Computed values

* MnScZrS4 [Imma], (013) face: r2SCAN surface energy 0.8 J/m2
* RaSiF6 [F-43m]: r2SCAN energy of formation -3.8 eV/atom
* NaLi7I8 [Fm-3m]: HSE06 calculated band gap with spin-orbit coupling 4.77 eV
* Mg4HfN4 [P-1]: r2SCAN density 4.97 g/cm³, energy above competing phases 109 meV/atom, cohesive energy 4.75 eV/atom
* Ni9Cu3Ge10Si2 [Pm]: r²SCAN+rVV10 shear modulus 51 GPa, Young's modulus 136 GPa
* Mn3Co4Pt [P-6m2], treated as non-magnetic: r2SCAN shear modulus 135 GPa, Young's modulus 350 GPa
* ScCo2Pt [I4/mmm]: r2SCAN energy of formation -0.4 eV/atom
* Cu2Si2O7 [R3]: r²SCAN+U (remark: the magnetic order is undecided) net moment 0.2 μB/atom